Computed values

When Gd<sub>5</sub>Bi<sub>3</sub> [No. 193] (gap: HSE06, wavelength: 365, period: 100, width: 30, height: 150) is calculated with r2SCAN, with independent particles, the film's refractive index n at 365 nm is 2.78 and the film's extinction coefficient k at 365 nm is 2.18.